DFT results

crystal  space group  system  theory  shear modulus (Hill average) [GPa]  Young's modulus (Hill average) [GPa]  elastic constant C11 [GPa]  elastic constant C12 [GPa]  elastic constant C13 [GPa]
Be₃CdO₄ (beryllium cadmium oxide)  I4̄2m, No. 121  on the lattice of Be3ZnO4  r2SCAN+rVV10  82.49  224.6  374.3  243.8  226.5